formula	system	method	remark	result
adsorbate-free hexagonal-phase La2O3(0001)	ordered monolayer of the sulfonic acid C6H6O3S (R-SO3H → RSO3* + H*, R = phenyl, H* on a surface anion), Γ = 2.99 molecules nm⁻², 2/cell	rev-vdW-DF2	includes a rearrangement of the surface	number of adsorbate–surface bonds averaged over the molecules 4.5 per molecule; average distance from the adsorbate's O to the surface La atoms it is bonded to 2.81 Å
hydroxylated rutile SnO2(110), with 4.7 terminal OH and 4.7 bridging OH per nm²	ordered monolayer of the silanetriol C6H8O3Si (O-H* + R-Si(OH)3 → O-Si(OH)2R* + H2O, R = phenyl), 3.11 molecules per nm², 2 per cell	rev-vdW-DF2	sensitive to the slab's thickness; the silanes aren't cross-linked; includes a rearrangement of the surface	number of adsorbate–surface bonds averaged over the molecules 1 per molecule; average distance from the adsorbate's Si to the surface O atoms it is bonded to 1.68 Å
unfunctionalized ZrN(100)	ordered monolayer of the carboxylic acid C7H6O2 (R-COOH → RCOO* + ½ H2, R = phenyl), Γ = 4.77 molecules nm⁻², 2/cell	rev-vdW-DF2	-	number of adsorbate–surface bonds averaged over the molecules 2 per molecule; average distance from the adsorbate's O to the surface Zr atoms it is bonded to 2.19 Å
bare (110)-oriented copper surface	ordered monolayer of the carboxylic acid C7H6O2 (R-COOH → RCOO* + ½ H2, R = phenyl), Γ = 4.46 molecules nm⁻², 2/cell	rev-vdW-DF2	-	number of adsorbate–surface bonds averaged over the molecules 2 per molecule; average distance from the adsorbate's O to the surface Cu atoms it is bonded to 1.94 Å
clean rutile TiO2 (110) surface	ordered monolayer of the carboxylic acid C7HF5O2 (R-COOH → RCOO* + H*, R = pentafluorophenyl, H* on a surface anion), Γ = 3.49 molecules nm⁻², 2/cell	rev-vdW-DF2	sensitive to the slab's thickness	number of adsorbate–surface bonds averaged over the molecules 1.5 per molecule; average distance from the adsorbate's O to the surface Ti atoms it is bonded to 2.08 Å